{"compound": "rhombohedral Al6As3GaSb4", "space_group": "No. 160", "system": "+3% biaxial strain in (0001), no Poisson relaxation", "method": "DFT (PBEsol)", "strain energy per atom [meV/atom]": 19.86, "average in-plane stress (tensile positive) [GPa]": 3.788}